First-principles data

Compound, Symmetry, Method, Result
lanthanum magnesium arsenide LaMg3As3, No. 148, r2SCAN+rVV10 shifted to the HSE06 gap, refractive index at 589 nm (across c) 3.48; refractive index at 589 nm (along c) 3.99
francium indium sulfide FrIn5S8, No. 12, r2SCAN shifted to the HSE06 gap, refractive index at 589 nm (at 29° from a) 2.72; refractive index at 589 nm (along b) 2.73; refractive index at 589 nm (at 17° from c) 2.76
magnesium zinc oxide MgZn3O4, No. 31, r2SCAN shifted to the HSE06 gap, refractive index at 589 nm (along a) 1.89; refractive index at 589 nm (along b) 1.89; refractive index at 589 nm (along c) 1.90
BSe, No. 42, r2SCAN+rVV10 shifted to the HSE06 gap, refractive index at 589 nm (along a) 2.77; refractive index at 589 nm (along b) 2.32; refractive index at 589 nm (along c) 2.77
C26H10F8, No. 2, r2SCAN+rVV10 shifted to the HSE06 gap, refractive index at 589 nm (at 4° from a) 1.53; refractive index at 589 nm (at 17° from b) 2.10; refractive index at 589 nm (nearly perpendicular to the ab plane) 2.52
lithium barium selenide Li2BaSe2, No. 139, r2SCAN shifted to the HSE06 gap, refractive index at 589 nm (across c) 2.35; refractive index at 589 nm (along c) 2.37
Ba4TeSe2S, No. 74, r2SCAN+rVV10 shifted to the HSE06 gap, refractive index at 589 nm (along a) 2.37; refractive index at 589 nm (along b) 2.37; refractive index at 589 nm (along c) 2.36
Ba3TeO4Cl2, No. 38, r2SCAN shifted to the HSE06 gap, refractive index at 589 nm (along a) 1.90; refractive index at 589 nm (along b) 1.89; refractive index at 589 nm (along c) 1.80
CsTbZnTeSe2, No. 63, r2SCAN+rVV10 shifted to the HSE06 gap, refractive index at 589 nm (along a) 2.57; refractive index at 589 nm (along b) 2.38; refractive index at 589 nm (along c) 2.57
NaH2I, Pmmn, r2SCAN+rVV10 shifted to the HSE06 gap, refractive index at 589 nm (along a) 1.69; refractive index at 589 nm (along b) 1.72; refractive index at 589 nm (along c) 1.65
potassium gadolinium selenide KGdSe4, No. 125, r2SCAN+rVV10 shifted to the HSE06 gap, refractive index at 589 nm (across c) 3.16; refractive index at 589 nm (along c) 2.36
FrV2SbO8, No. 147, r2SCAN shifted to the HSE06 gap, refractive index at 589 nm (across c) 1.85; refractive index at 589 nm (along c) 1.94
Rb2NbI5Cl, No. 107, r2SCAN+rVV10 shifted to the HSE06 gap, refractive index at 589 nm (across c) 2.37; refractive index at 589 nm (along c) 2.87
Sr3Cu2Sc2O5S2, No. 139, r2SCAN shifted to the HSE06 gap, refractive index at 589 nm (across c) 2.31; refractive index at 589 nm (along c) 2.24
rubidium copper chloride Rb2CuCl4, No. 64, r2SCAN+rVV10 shifted to the HSE06 gap, refractive index at 589 nm (along a) 1.77; refractive index at 589 nm (along b) 1.99; refractive index at 589 nm (along c) 1.99
lanthanum aluminum americium oxide LaAl3AmO7, No. 4, r2SCAN shifted to the HSE06 gap, refractive index at 589 nm (nearly perpendicular to the bc plane) 2.03; refractive index at 589 nm (along b) 2.10; refractive index at 589 nm (at 9° from c) 2.20
RbVOF3, No. 55, r2SCAN+U shifted to the HSE06 gap, refractive index at 589 nm (along a) 1.74; refractive index at 589 nm (along b) 1.52; refractive index at 589 nm (along c) 1.49
Ag2ScGaS4, I-4, r2SCAN shifted to the HSE06 gap, refractive index at 589 nm (across c) 2.57; refractive index at 589 nm (along c) 2.56
ZnFeCrO4 spinel, No. 74, r2SCAN+U shifted to the HSE06 gap, refractive index at 589 nm (along a) 2.21; refractive index at 589 nm (along b) 2.20; refractive index at 589 nm (along c) 2.21
barium ruthenium tantalum oxide Ba4Ru3TaO12, No. 166, r2SCAN shifted to the HSE06 gap, refractive index at 589 nm (across c) 2.48; refractive index at 589 nm (along c) 1.78
Rb2Pd3S4, Fddd, r2SCAN shifted to the HSE06 gap, refractive index at 589 nm (along a) 2.77; refractive index at 589 nm (along b) 2.77; refractive index at 589 nm (along c) 2.96
potassium bismuth copper fluoride KBiCu2F8, No. 97, r2SCAN shifted to the HSE06 gap, refractive index at 589 nm (across c) 1.59; refractive index at 589 nm (along c) 1.62
sodium thallium cobalt bromide Na3Tl3CoBr8, No. 166, r2SCAN+U+rVV10 shifted to the HSE06 gap, refractive index at 589 nm (across c) 1.93; refractive index at 589 nm (along c) 2.05
Ti5O8, P1, r2SCAN+U shifted to the HSE06 gap, refractive index at 589 nm (at 21° from c) 2.61; refractive index at 589 nm (at 47° from a) 3.09; refractive index at 589 nm (at 52° from a) 3.16
lanthanum indium sulfide LaInS3, No. 11, r2SCAN shifted to the HSE06 gap, refractive index at 589 nm (at 18° from a) 2.76; refractive index at 589 nm (along b) 2.86; refractive index at 589 nm (at 10° from c) 2.91
yttrium copper oxide Y2CuO4, No. 64, r2SCAN shifted to the HSE06 gap, refractive index at 589 nm (along a) 1.92; refractive index at 589 nm (along b) 2.46; refractive index at 589 nm (along c) 2.47
C14H20FNOS, No. 4, r2SCAN+rVV10 shifted to the HSE06 gap, refractive index at 589 nm (nearly perpendicular to the ab plane) 1.63; refractive index at 589 nm (at 7° from a) 1.73; refractive index at 589 nm (along b) 1.73
sodium scandium fluoride NaSc2F7, No. 65, r2SCAN shifted to the HSE06 gap, refractive index at 589 nm (along a) 1.47; refractive index at 589 nm (along b) 1.48; refractive index at 589 nm (along c) 1.46
mercury zinc telluride HgZnTe2, No. 8, r2SCAN+rVV10 shifted to the HSE06 gap, refractive index at 589 nm (perpendicular to the bc plane) 3.49; refractive index at 589 nm (along b) 3.58; refractive index at 589 nm (along c) 3.58
Cd2Si2As3P, No. 5, r2SCAN shifted to the HSE06 gap, refractive index at 589 nm (along a) 3.79; refractive index at 589 nm (along b) 3.81; refractive index at 589 nm (perpendicular to the ab plane) 3.82
Rb4V6O12(TeO6)(TeO3)2, R-3c, r2SCAN shifted to the HSE06 gap, refractive index at 589 nm (across c) 1.96; refractive index at 589 nm (along c) 1.98
barium silver bromide BaAg2Br4, No. 122, r2SCAN+rVV10 shifted to the HSE06 gap, refractive index at 589 nm (across c) 1.98; refractive index at 589 nm (along c) 2.02